tetragonal Ba2PoF2 (No. 139) by r2SCAN+rVV10 -> mh* (ab plane) 0.50 m0
rhombohedral Cs2KIn3F12 (No. 166) by r²SCAN -> cesium 5p occupation number per atom 5.9, band center ε_5p − E_VBM of occupied Cs states -4.21 eV, potassium 3p occupation number per atom 6.0, band center ε_3p − E_VBM of occupied K states -9.05 eV, indium 5s occupation number per atom 0.4, band center ε_5s − E_VBM of occupied In states -4.06 eV
triclinic C8H8Cu3Na2O16 (No. 2) by r2SCAN+U+rVV10 -> spin splitting between the valence band edges 0.48 eV, E_CBM(opposite spin) − E_CBM 0.00 eV
monoclinic MgCo4O8 (No. 12) by HSE -> calculated band gap 2.36 eV
rhombohedral Cs8Au3Br4Cl (No. 166) by r2SCAN+rVV10 -> volume per atom 45.8 Å^3/atom
orthorhombic HfZr2Sb3 (No. 63) by r²SCAN -> shortest Hf–Sb bond length 2.83 Å, shortest Zr–Sb bond length 2.95 Å
orthorhombic Hf3Ga3Al (No. 63) by r²SCAN -> dNN(Ga–Ga) 2.45 Å, shortest Ga–Al bond length 2.53 Å, shortest Hf–Ga bond length 2.69 Å
orthorhombic Y2InSbO7 (No. 74) by r2SCAN shifted to the HSE06 gap -> long-wavelength refractive index 1.94, high-frequency dielectric constant 3.76, index of refraction at 589 nm 1.97, birefringence Δn at long wavelengths 0.002, Δn at 589 nm 0.002, Vd 41
orthorhombic GaSF (No. 31) by r2SCAN+rVV10 -> shortest Ga–F bond length 1.76 Å, shortest Ga–S bond length 2.29 Å
rhombohedral Cs3NpPu3Te8 (No. 166) by r2SCAN+rVV10 -> μ0M 0.33 T
ScVTe2O8 (P21/c) by r2SCAN+rVV10 -> avg. Bader vol. (Sc) 8.4 Å3, avg. Bader vol. (V) 7.3 Å3, avg. Bader vol. (Te) 16.9 Å3, avg. Bader vol. (O) 14.2 Å3
tetragonal LaSe2 (lanthanum diselenide) (No. 139) by r2SCAN+rVV10 -> unscreened Drude plasma frequency ħω_p 4.72 eV, lowest bare plasma energy over all polarisations 0.14 eV, lowest plasmon energy 10.48 eV, solar absorptance at zero transmittance 54 %, light transmittance τv of a 10 nm layer 76 %, spectral width of the indefinite-permittivity range 1.56 eV
monoclinic Ta2PdSe4S2 (No. 12) by r2SCAN+rVV10 -> band center ε_3p − EF of occupied S states -3.76 eV
K9Fe2O7 (P213) by r2SCAN+U -> ΔE to next VB (same spin) 0.00 eV, energy separation between the spin-up and spin-down valence-band maxima 0.26 eV
monoclinic La2RhSn2 (No. 12) by r²SCAN -> electric field gradient (EFG) Vzz at rhodium nuclei 11.7 ×10²¹ V/m², asymmetry parameter η of the Rh EFG tensor 0.77
orthorhombic CaSn2S4 (No. 62) by r2SCAN+rVV10 -> average Bader charge of Ca 1.55 e, average Bader charge of Sn 1.36 e, average Bader charge of S -1.07 e